Simulation summary

tetragonal LaMg2Ga2 (No. 123) was studied in DFT (r2SCAN), where its bare plasma frequency ω_pl equals 5.10 eV, its square root of the mean-square Fermi velocity equals 6.81 ×10⁵ m/s, its ρ_0λ product equals 13.7 ×10⁻¹⁶ Ω m², its minimum plasma energy ħω_p equals 4.73 eV, its largest principal plasma frequency equals 5.77 eV and its resistivity × MFP along the best axis equals 11.7 ×10⁻¹⁶ Ω m². Within DFT (r2SCAN), tetragonal Ti3NbFe4 (No. 123) is found to have a bare plasma frequency ω_pl of 5.00 eV, a square root of the mean-square Fermi velocity of 4.43 ×10⁵ m/s, a ρ_0λ product of 9.29 ×10⁻¹⁶ Ω m², a minimum plasma energy ħω_p of 4.74 eV, a largest principal plasma frequency of 5.13 eV and a resistivity × MFP along the best axis of 8.77 ×10⁻¹⁶ Ω m².